First-principles data

Cl4H2LaPr (P-6m2) / r2SCAN+rVV10 / m* of holes parallel to the (001) plane: 4.1 mₑ / c-axis hole effective mass: 28 mₑ
Ge2PdRhY (I-4m2) / DFT-HSE06 / theoretical electronic band gap: 0.00 eV
FeGeLaSi (P21/m) / DFT-r2SCAN / La-site Vzz: 3.03 ×10²¹ V/m² / EFG asymmetry parameter η at the La site: 0.33 / abs(CQ) for La: 15.1 MHz / highest La NQR frequency: 3.19 MHz / Fe-site Vzz: 3.68 ×10²¹ V/m² / EFG asymmetry parameter η at the Fe site: 0.71
Co6Ge6Mg (P6/mmm) / DFT-r2SCAN / free-carrier plasma frequency: 3.86 eV / Fermi velocity vF (rms): 4.51 ×10⁵ m/s / product of resistivity and mean free path: 17.0 ×10⁻¹⁶ Ω m² / lowest free-carrier plasma energy: 1.92 eV / max. plasma freq.: 6.10 eV / best-axis ρλ: 7.15 ×10⁻¹⁶ Ω m²
AgBa2Cu3Sb4 (P-4m2) / r2SCAN+rVV10 / average net Bader charge per Ba atom: 1.27 e / average net Bader charge per Cu atom: -0.10 e / average net Bader charge per Ag atom: -0.22 e / average net Bader charge per Sb atom: -0.51 e
C3Hf2Nb (P-3m1) / DFT-r2SCAN / colour parameter L*: 67 / CIELAB a*: -4 / color parameter b*: -4 / C*ab: 5
B6Ba2Ni9 (R-3c) / DFT-r2SCAN / ε2^inter(0.5 eV): 32 / ε2^inter(0.75 eV): 29 / ε2^inter(1 eV): 28 / ε2^inter(1.25 eV): 25 / ε2^inter(1.5 eV): 24 / ε2^inter(2 eV): 17
ordered K1.5Li0.5UTe3 (C2/m) / r2SCAN+rVV10 / partial DOS of U 6d states at EF per eV and U atom: 0.061 / partial DOS of U 5f states at EF per eV and U atom: 0.98 / partial DOS of Te 5s states at EF per eV and Te atom: 0.004 / partial DOS of Te 5p states at EF per eV and Te atom: 0.070